{"formula": "BaZrCu", "sg": "P4/nmm", "xc": "optB88-vdW", "V/N [Å3/atom]": 27.3}
{"formula": "AlGa3Se8", "sg": "P1", "xc": "PET-OMat-S+D3(BJ) (machine-learned potential)", "G_VRH [GPa]": 13.65, "VRH Young's modulus [GPa]": 34.19, "maximum phonon frequency at Γ (simulation cell) [cm^-1]": 406.8, "ΔE_mix vs. P-1 GaSe2 and P-1 AlSe2 [meV per atom]": 0.423, "Hill-averaged Poisson ratio": 0.253}
{"formula": "SrCaLaTaO6", "sg": "Cm", "xc": "HSE06", "calculated minimum direct band gap [eV]": 5.394}
{"formula": "HfTiSi", "sg": "I4/mmm", "xc": "PET-OMat-S (machine-learned potential)", "min. optical phonon freq. at Γ (imag. as negative) [cm^-1]": 101.7}
{"formula": "hydrogen", "sg": "P63/mmc", "case": "pressurized to 2 GPa", "xc": "sX-LDA", "min. optical phonon freq. at Γ (imag. as negative) [cm^-1]": -267.1}
{"formula": "KZn2BO3Cl2", "sg": "R32", "xc": "SevenNet-0 (machine-learned potential)", "V/N [Å3/atom]": 21.6}
{"formula": "Pd2Ag2Al", "sg": "I4/mmm", "xc": "HSE06", "average DOS within approximately ±0.2 eV of the Fermi level [states/eV per atom]": 0.214, "G_VRH [GPa]": 44.63, "VRH Young's modulus [GPa]": 119.1, "single-crystal elastic constant C11 [GPa]": 189.3, "single-crystal elastic constant C12 [GPa]": 71.48, "single-crystal elastic constant C13 [GPa]": 102.8}
{"formula": "Ti3MoN2", "sg": "Imm2", "xc": "PET-OMat-S (machine-learned potential)", "min. optical phonon freq. at Γ (imag. as negative) [cm^-1]": 159.2}
{"formula": "Zn2Cd2SeS2Te", "sg": "Cm", "xc": "LDA", "remark": "doubtful: it includes the strain energy of another functional's geometry", "formation enthalpy [eV/atom]": -0.54}
{"formula": "titanium trisulfide", "sg": "Cmcm", "xc": "PBEsol+DMFT", "largest long-lived d-shell local moment in the paramagnetic state [Bohr magnetons]": 0.036, "largest unscreened (instantaneous) d-shell local moment [Bohr magnetons]": 1.485}
{"formula": "BeTe", "sg": "R-3m", "xc": "r2SCAN+D3(BJ)", "calculated bandgap [eV]": 2.21, "experimental value": "BeTe (F-43m): band gap 2.8 eV (indirect)"}
{"formula": "Ba2CdO3", "sg": "Immm", "xc": "PBEsol", "remark": "without LO-TO splitting", "highest-frequency Γ mode without LO–TO splitting [cm^-1]": 371}
{"formula": "CaCr2As2", "sg": "P-3m1", "xc": "PBEsol", "remark": "not the ground state", "V/N [Å3/atom]": 20.0}
{"formula": "Ce3Ni2O6", "sg": "I4/mmm", "xc": "WC", "total magnetic moment per atom [μB/atom]": 0.14}
{"formula": "lanthanum oxyselenide", "sg": "P-3m1", "case": "pressurized to 0.5 GPa", "xc": "PBEsol", "min. optical phonon freq. at Γ (imag. as negative) [cm^-1]": 105.3, "average κ_L at room temperature [W/m·K]": 11.31, "phonon thermal conductivity κ_ph in the plane normal to c at room temperature [W/m·K]": 11.98, "c-axis lattice thermal conductivity at room temperature [W/m·K]": 9.954, "directionally averaged lattice thermal conductivity at room temperature without isotope scattering [W/m·K]": 11.55}
{"formula": "Ba4SeTe3", "sg": "Pmmm", "case": "pressurized to 4.5 GPa", "xc": "HSE06", "calculated bandgap [eV]": 2.12}
{"formula": "CaZnBi", "sg": "I4/mmm", "xc": "r2SCAN", "formation enthalpy [eV/atom]": -0.45}
{"formula": "Re2MoS5Te", "sg": "P3m1", "xc": "LDA", "remark": "doubtful: it includes the strain energy of another functional's geometry", "formation enthalpy [eV/atom]": -0.51}
{"formula": "KAg2PO3S", "sg": "Cm", "xc": "r2SCAN", "density [g cm⁻³]": 4.646, "mean nearest-neighbour (NN) spacing [Å]": 1.958, "lattice parameter a [Å]": 6.820, "lattice parameter b [Å]": 7.560, "unit-cell edge length c [Å]": 5.980, "conventional unit cell angle β [°]": 122.0}
{"formula": "Hf6Ga2C", "sg": "P4/mmm", "case": "lattice fixed to that of Ti6Ga2C", "xc": "PBEsol", "average DOS within approximately ±0.2 eV of the Fermi level [states/eV per atom]": 0.590}
{"formula": "LaBrClI", "sg": "Pm", "case": "+3.38% shear strain between [100] and [010]", "xc": "HSE06", "min. optical phonon freq. at Γ (imag. as negative) [cm^-1]": 58.21}
{"formula": "TiIrCu2", "sg": "P4/mmm", "xc": "HSE12s", "calculated bandgap [eV]": 0.00}
{"formula": "NaLiH4O2BrI", "sg": "Pm", "case": "pressurized to 2 GPa", "xc": "LDA", "static relative permittivity": 8.0}
{"formula": "Rb2KTeH", "sg": "P4/mmm", "xc": "SG4", "directional harmonic mean hole mass ⟨1/m_h*⟩⁻¹ [m_e]": 0.736, "G_VRH [GPa]": 10.89, "VRH Young's modulus [GPa]": 26.16, "single-crystal elastic constant C11 [GPa]": 33.22, "single-crystal elastic constant C12 [GPa]": 3.26}